First-principles data

When V_O defect in the interface region of a-SiO2 on a-InGaZnO4, interface model 2 (site with 1 In and 2 Zn neighbors in amorphous InGaZnO4, 1.2 Å away from interface 1) is calculated with TASK (remark: one site in one model; a metastable level in HSE06; the same calculation in HSE06 missed its lab check), the (+1/0) charge transition level above the VBM of amorphous InGaZnO4 is 1.24 eV.
When nitrogen on the oxygen site near the interface of a-Al2O3 on a-InGaZnO4 (depth in a-InGaZnO4 = 6.5 Å, relative to interface 1) is calculated with HISS (remark: one site in one model; a metastable level in HSE06; the glass itself may hold the carrier; includes a wider rearrangement of the stack; its depth differs with its charge; the same calculation in HSE06 missed its lab check), the (+2/+1) charge transition level above the VBM of amorphous InGaZnO4 is 3.29 eV and the (+1/0) charge transition level above the VBM of amorphous InGaZnO4 is 3.41 eV.